First-principles data

SiH₂OCH₃ on Si-terminated HfSi(210) (b < c < a setting) by rev-vdW-DF2 -> nearest-neighbour O_ads–Hf_surf distance 2.25 Å, shortest bond from adsorbate Si to surface Si 2.33 Å, nearest-neighbour Si_ads–Hf_surf distance 2.78 Å, nearest-neighbour H_ads–Hf_surf distance 2.09 Å, length of the C–H bond in the adsorbed state 1.10 Å, length of the C–O bond in the adsorbed state 1.45 Å